First-principles data

Ca<sub>6</sub>Mg<sub>2</sub>O (Fm-3m, cubic), nitrogen at the oxygen position, 1 in 4 by GGA-PBEsol => substitution energy 2.91 eV
YAu<sub>2</sub>Al<sub>4</sub>Si (P4/nmm, tetragonal), copper at the gold position (5-fold site), 1 in 8 by GGA-PBEsol => substitution energy 0.77 eV